Computed values

Ni$_{2}$Pd$_{3}$Te$_{5}$Se$_{5}$ (Cm)
functional: r2SCAN+rVV10
layer exfoliation energy: 39.8 meV Å⁻²
non-dispersion part of the exfoliation energy: 18.8 meV Å⁻²